First-principles data

We ran DFT-r2SCAN on pseudowollastonite-type SrSiO3 (biaxial ε∥ = -0.8%, (100) plane) and found that its energy relative to the unstrained structure is 0.976 meV atom⁻¹ and its average of the two in-plane principal stresses (tension taken as positive) is -1.326 GPa. When KAsF4 in #5 (biaxial ε∥ = -0.75%, (001) plane) is calculated with r2SCAN+D3(BJ)-ATM, the energy relative to the unstrained structure is 0.196 meV atom⁻¹ and the average of the two in-plane principal stresses (tension taken as positive) is -0.265 GPa. When MgHgZn2Se4 in #115 (biaxial ε∥ = -3%, (001) plane) is calculated with r2SCAN+SOC, the energy relative to the unstrained structure is 9.051 meV atom⁻¹ and the average of the two in-plane principal stresses (tension taken as positive) is -1.982 GPa. When Mg4Zn2S4TeSe in Cm (+3% shear strain between [001] and [010]) is calculated with DFT-PBEsol, the energy relative to the unstrained structure is 1.041 meV atom⁻¹ and the shear stress σs is 0.475 GPa. When MgAl2O4 spinel (ε = +2% along [110], all other strain components zero) is calculated with DFT-PBEsol, the energy relative to the unstrained structure is 4.037 meV atom⁻¹ and the axial stress under uniaxial loading (tensile positive) is 6.692 GPa. When stannite Cu2ZnGeSe4 in #121 (ε_[100] = -3.6%, uniaxial) is calculated with DFT-PBEsol, the energy relative to the unstrained structure is 4.145 meV atom⁻¹ and the axial stress under uniaxial loading (tensile positive) is -1.663 GPa. We ran SevenNet-0 (machine-learned potential) on MgLu2GeO6 in #146 (biaxial ε∥ = -2.4%, (0001) plane) and found that its energy relative to the unstrained structure is 14.71 meV atom⁻¹ and its average of the two in-plane principal stresses (tension taken as positive) is -8.678 GPa. We ran PET-OMat-S (machine-learned potential) on Y2ScInN4 in #65 (ε_biax = +2.4% in the (001) plane, all other strains zero) and found that its energy relative to the unstrained structure is 17.98 meV atom⁻¹ and its average of the two in-plane principal stresses (tension taken as positive) is 8.410 GPa. We ran DFT-r2SCAN on LuSb2O4Cl in #123 (biaxial ε∥ = +0.8%, (100) plane) and found that its energy relative to the unstrained structure is 0.778 meV atom⁻¹ and its average of the two in-plane principal stresses (tension taken as positive) is 1.004 GPa. We ran DFT-r2SCAN on Sc2InAlN4 in #99 (ε_biax = +2.25% in the (001) plane, all other strains zero) and found that its energy relative to the unstrained structure is 14.93 meV atom⁻¹ and its average of the two in-plane principal stresses (tension taken as positive) is 9.356 GPa. We ran MACE-MPA-0+D3(BJ) (machine-learned potential) on Na3LiSr2O4 in Cm (+2% biaxial strain in the (100) plane) and found that its energy relative to the unstrained structure is 4.332 meV atom⁻¹ and its average of the two in-plane principal stresses (tension taken as positive) is 2.325 GPa. We ran PET-MAD-S 1.6 (machine-learned potential) on CsRbGeCl4 in I4mm (+2% uniaxial strain along [110], other dimensions held) and found that its energy relative to the unstrained structure is 1.281 meV atom⁻¹ and its axial stress under uniaxial loading (tensile positive) is 0.612 GPa. We ran DFT-PBEsol on MgIn2SeS3 in #1 (ε = +3.6% along [100], all other strain components zero) and found that its energy relative to the unstrained structure is 3.797 meV atom⁻¹ and its axial stress under uniaxial loading (tensile positive) is 1.301 GPa. We ran DFT (LDA) on ordered AlP0.75As0.25 in #121 (ε_[001] = +1.2%, uniaxial) and found that its energy relative to the unstrained structure is 0.762 meV atom⁻¹ and its axial stress under uniaxial loading (tensile positive) is 1.020 GPa. When Na2LaScSeS3 in #6 (biaxial ε∥ = +1%, (010) plane) is calculated with WC, the energy relative to the unstrained structure is 1.332 meV atom⁻¹ and the average of the two in-plane principal stresses (tension taken as positive) is 0.889 GPa. When Ti6O in P-31m (+2.4% uniaxial strain along [0001]) is calculated with PET-OMat-S (machine-learned potential), the energy relative to the unstrained structure is 4.951 meV atom⁻¹ and the axial stress under uniaxial loading (tensile positive) is 4.321 GPa. When thortveitite (Sc2Si2O7) in #12 (ε_biax = +2.4% in the (001) plane, all other strains zero) is calculated with DFT-PBEsol, the energy relative to the unstrained structure is 14.57 meV atom⁻¹ and the average of the two in-plane principal stresses (tension taken as positive) is 8.089 GPa. When AuAlS2 in #13 (ε = +2.25% along [001], all other strain components zero) is calculated with DFT-PBEsol, the energy relative to the unstrained structure is 3.681 meV atom⁻¹ and the axial stress under uniaxial loading (tensile positive) is 2.776 GPa. We ran MACE-MPA-0 (machine-learned potential) on Ag2HgGeS2Te2 in #5 (ε_[010] = -3%, uniaxial) and found that its energy relative to the unstrained structure is 1.367 meV atom⁻¹ and its axial stress under uniaxial loading (tensile positive) is -0.507 GPa. When 3C-SiC (biaxial ε∥ = +1.5%, (111) plane) is calculated with WC, the energy relative to the unstrained structure is 8.104 meV atom⁻¹ and the average of the two in-plane principal stresses (tension taken as positive) is 8.263 GPa. When δ-GaSe (ε_[11-20] = -2%, uniaxial) is calculated with rVV10, the energy relative to the unstrained structure is 2.630 meV atom⁻¹ and the axial stress under uniaxial loading (tensile positive) is -1.675 GPa. When CdZnS2 in P-4m2 (-0.8% uniaxial strain along [001]) is calculated with MS1, the energy relative to the unstrained structure is 0.136 meV atom⁻¹ and the axial stress under uniaxial loading (tensile positive) is -0.190 GPa. When Y2In2AlN5 in R-3m (+1.5% shear strain between [0001] and [11-20]) is calculated with DFT-PBEsol, the energy relative to the unstrained structure is 0.772 meV atom⁻¹ and the shear stress σs is 1.331 GPa. We ran GFN1-xTB (tight binding) on Sn4Ge7Si in #156 (biaxial ε∥ = -3%, (0001) plane) and found that its energy relative to the unstrained structure is 15.13 meV atom⁻¹ and its average of the two in-plane principal stresses (tension taken as positive) is -2.679 GPa. When Z phase (TaCrN) (ε_biax = +1.5% in the (001) plane, all other strains zero) is calculated with MACE-MPA-0 (machine-learned potential), the energy relative to the unstrained structure is 10.53 meV atom⁻¹ and the average of the two in-plane principal stresses (tension taken as positive) is 9.658 GPa. When GeSi3 in Cmcm (-2.25% biaxial strain in the (001) plane) is calculated with GFN1-xTB (tight binding), the energy relative to the unstrained structure is 11.62 meV atom⁻¹ and the average of the two in-plane principal stresses (tension taken as positive) is -3.687 GPa. When MgLuAlO4 in #74 (ε_[010] = +2%, uniaxial) is calculated with PET-MAD-S 1.6 (machine-learned potential), the energy relative to the unstrained structure is 2.622 meV atom⁻¹ and the axial stress under uniaxial loading (tensile positive) is 3.668 GPa. When BaLaNO in #160 (biaxial ε∥ = +0.5%, (10-10) plane) is calculated with MACE-MPA-0 (machine-learned potential), the energy relative to the unstrained structure is 0.501 meV atom⁻¹ and the average of the two in-plane principal stresses (tension taken as positive) is 0.797 GPa. When A-type Y2O3 in #164 (ε = +2.25% along [1-100], all other strain components zero) is calculated with BEEF-vdW, the energy relative to the unstrained structure is 4.705 meV atom⁻¹ and the axial stress under uniaxial loading (tensile positive) is 5.010 GPa. We ran PET-MAD-S 1.6 (machine-learned potential) on Nb2W3Mo4 in #164 (biaxial ε∥ = +0.5%, (0001) plane) and found that its energy relative to the unstrained structure is 0.832 meV atom⁻¹ and its average of the two in-plane principal stresses (tension taken as positive) is 1.639 GPa. When B2PSb in #160 (ε_[11-20] = +1%, uniaxial) is calculated with DFT-PBEsol, the energy relative to the unstrained structure is 1.166 meV atom⁻¹ and the axial stress under uniaxial loading (tensile positive) is 2.534 GPa. When Ag2HgGeS4 in #121 (ε_biax = -3% in the (001) plane, all other strains zero) is calculated with DFT-PBEsol, the energy relative to the unstrained structure is 18.71 meV atom⁻¹ and the average of the two in-plane principal stresses (tension taken as positive) is -4.774 GPa.